First-principles data

With HSE06, we obtain for SrUTaO6 [#163] a magnitude of the largest U magnetic moment within atomic spheres of 0.89 μ_B.